First-principles data

SiFI2 adsorbed on the Si/Ti termination of Ti5Si3(0001) | rev-vdW-DF2 (remark: the program warned about an electronic state) | shortest adsorbate-to-substrate F–Ti bond distance 2.37 angstrom | shortest adsorbate-to-substrate Si–Ti bond distance 2.59 angstrom | shortest adsorbate-to-substrate I–Ti bond distance 2.98 angstrom | internal F-Si bond length of the adsorbate 1.68 angstrom | internal Si-I bond length of the adsorbate 2.56 angstrom